Calculated properties

According to rev-vdW-DF2, adsorbed Si3H8 on the mixed Ru/Si-terminated (110) surface of CsCl-type RuSi with a precoverage of 12.3 O atoms per nm² (0.97 nm² cell) (remark: the surface itself rearranges; the layer rearranges into a lower form than its reference; an adsorbed state may be short-lived; it may split as it lands; the layer has a lower arrangement that the search missed; the search may have missed a lower arrangement of the layer; may include a further rebuilding of the surface) has a shortest H-Ru distance (adsorbate H, surface Ru) of 1.98 Å, a max. Si-H bond length (adsorbate) of 1.57 Å and a r_max(Si–Si), adsorbate-internal bonds of 2.36 Å. At the rev-vdW-DF2 level, N(CH3)2/RuAl(110) with mixed Al/Ru termination shows a shortest H-Ru distance (adsorbate H, surface Ru) of 1.95 Å, a shortest N-Al distance (adsorbate N, surface Al) of 1.97 Å, a shortest N-Ru distance (adsorbate N, surface Ru) of 2.22 Å, a max. C-H bond length (adsorbate) of 1.13 Å and a max. C-N bond length (adsorbate) of 1.48 Å. According to rev-vdW-DF2, H2 adsorbed on Ru(10-15) precovered with 1.8 dmbd per nm² (1.69 nm² cell, dmbd: 2,3-dimethylbutadiene) (remark: an adsorbed state may be short-lived; it may split as it lands) has a shortest H-Ru distance (adsorbate H, surface Ru) of 1.73 Å and a H–H bond length in the adsorbate of 0.96 Å.